Simulation summary

## one N₂ molecule on free-standing monolayer 1H-WS₂ with two S vacancies on opposite faces, placed as close as they can be, in its physisorption well
r2SCAN+rVV10 results
remark: the molecule can also react with the sheet
centre-of-mass distance to the sheet's mid-plane: 4.16 Å
lateral offset d∥ of the centre of mass relative to the defect centre: 0.34 Å
acute angle between the molecular axis and the sheet normal: 68 degrees
Bader net charge Q_mol on the molecule: -0.02 e
nearest N–W distance (N in the molecule, W in the sheet): 4.22 Å
nearest N–S distance (N in the molecule, S in the sheet): 3.66 Å

## one HF molecule on free-standing monolayer 1H-MoS₂ with a hole of one ring (three Mo and three S columns), dissociated and chemisorbed
r2SCAN+rVV10 results
remark: one such state, which may not be the lowest
centre-of-mass distance to the sheet's mid-plane: 0.45 Å
lateral offset d∥ of the centre of mass relative to the defect centre: 1.72 Å
Bader charge of the molecule's atoms together: -0.64 e
nearest F–Mo distance (F in the molecule, Mo in the sheet): 1.90 Å
nearest H–S distance (H in the molecule, S in the sheet): 1.35 Å
F-H distance between the molecule's formerly bonded atoms: 2.169 Å